Simulation summary

| Formula | Case | Theory | Remark | E_b(Cl) at constant q = 0 (vs. free Cl atom, E_b > 0 means bound) [eV] | Energy released on binding a free Cl atom, Fermi level at the valence band maximum of monolayer MoS2 [eV] | Binding energy of Cl relative to the free atom (positive = bound), Fermi energy at the gap centre of monolayer MoS2 [eV] |
|---|---|---|---|---|---|---|
| near-interface V_S–Cl defect in an a-SiO2/ML MoS2 stack | 1.5 Å from interface 1 in monolayer MoS2 | r²SCAN+rVV10 | one site in one model; not checked against measurements | 3.33 | 4.55 | 3.68 |